First-principles data

(110) L10 FeNi surface (P4/mmm, #123), 5.2 Å film; DFT-r2SCAN; net spin moment: 1.81 μB/atom